{"compound": "amorphous SiO2 film surface with an areal OH density of 4.1/nm²", "system": "reaction O-H* + NiCp2 → O-Ni(C5H5)* + CpH (NiCp2 = bis(cyclopentadienyl)nickel) at a full inhibitor layer of (dimethylamino)trimethylsilane (bound by SiMe3(NMe2) + H* → SiC3H9* + C2H7N; 2.8 per nm²), less one molecule per cell,, 1.45 nm² cell", "method": "r2SCAN+rVV10", "remark": "one patch of a glass that a learned potential made; the slab has a lower form", "QTAIM charge of the reacting O atom at the transition state [e]": -1.47, "QTAIM charge of the reacting H atom at the transition state [e]": 0.40, "QTAIM charge of the reacting Ni atom at the transition state [e]": 0.94, "QTAIM charge of the reacting C atom at the transition state [e]": -0.19}
{"compound": "amorphous HfO2 film surface with an areal OH density of 6.7/nm²", "system": "reaction O-H* + LaCp3 → O-La(C5H5)2* + CpH (LaCp3 = tris(cyclopentadienyl)lanthanum) at a full inhibitor layer of aniline (bound by aniline + OH* → C6H6N* + H2O; 4.2 per nm²), less one molecule per cell,, 1.19 nm² cell", "method": "r2SCAN+rVV10", "remark": "a surface atom is drawn up, over an unknown barrier; an unconfirmed saddle; one patch of a glass that a learned potential made", "QTAIM charge of the reacting O atom at the transition state [e]": -1.26, "QTAIM charge of the reacting H atom at the transition state [e]": 0.41, "QTAIM charge of the reacting La atom at the transition state [e]": 1.93, "QTAIM charge of the reacting C atom at the transition state [e]": -0.18}